optB88-vdW//rev-vdW-DF2 gives the reaction CH2CN* → CH2* + CN* on Si-terminated IrSi(011) (axes b < a < c) (remark: not checked against measurements) a ΔE of reaction with adsorbates at infinite separation of 0.57 eV.
r²SCAN+rVV10//rev-vdW-DF2 predicts that the decomposition of surface-bound N(CH3)2 to surface-bound CH3NCH2 and hydrogen adatom on Ru(0001) (remark: not checked against measurements) has a ΔE of reaction with adsorbates at infinite separation of -0.37 eV.
r²SCAN+rVV10//rev-vdW-DF2 gives the reaction ScI3* + Al* → ScI2* + AlI* on Al/Sc-terminated Al3Sc(111) (remark: this method puts whole depositions too far uphill) a ΔE of reaction with adsorbates at infinite separation of 0.83 eV.
ωB97M-V//r²SCAN+rVV10 predicts that the reaction Ru(acac)2(CO)2 → Ru(acac)2(CO)* + CO (Ru(acac)2(CO)2 = bis(acetylacetonato)dicarbonylruthenium) at a full inhibitor layer of (dimethylamino)trimethylsilane (bound by SiMe3(NMe2) + H* → SiC3H9* + C2H7N; 2.8 per nm²), less one molecule per cell, on amorphous SiO2 surface with an OH density of 4.1 nm⁻² (supercell area of 1.45 nm²) (remark: not checked against measurements; one patch of a glass that a learned potential made; the slab has a lower form) has a reaction energy from the separated reactants to the adsorbed products of 0.23 eV and a net reaction energy with reactants and products at infinite separation of 0.40 eV.
rev-vdW-DF2//r²SCAN+rVV10 gives the reaction BuCN → C5H8N* + H* (by C-H scission; BuCN = pentanenitrile) on pristine Cu(111) (supercell area of 0.88 nm²) (remark: not checked against measurements) a reaction energy from the separated reactants to the adsorbed products of 0.12 eV.
r²SCAN+rVV10//rev-vdW-DF2 gives the reaction BC* → B* + C* on Ni-terminated δ-Ni2Si(100) (axes b < a < c) (remark: not checked against measurements) a ΔE of reaction with adsorbates at infinite separation of 0.56 eV.
r²SCAN+rVV10//rev-vdW-DF2 gives the elementary step SiHOH* + * → OH* + SiH* on tetragonal WSi2(112) with Si termination (remark: not checked against measurements) a ΔE of reaction with adsorbates at infinite separation of -0.36 eV.
r²SCAN+rVV10 gives the reaction WF6 → WF5* + F* at a full inhibitor layer of acetic acid (bound by AcOH → C2H3O2* + ½ H2; 5.6 per nm²) on bare TiN(100) (1.78 nm² cell) (remark: not checked against measurements; other bonds change too; the inhibitors move aside, over an unknown barrier) a reaction energy from the separated reactants to the adsorbed products of -0.81 eV.